| Formula | Space group | Case | Theory | Density of states within about 0.4 eV of the Fermi energy [states/eV per atom] |
|---|---|---|---|---|
| Ti2WMoTe8 | P-6m2 | +1.6% uniaxial deformation along [1-100], cell otherwise fixed | optB88-vdW | 0.396 |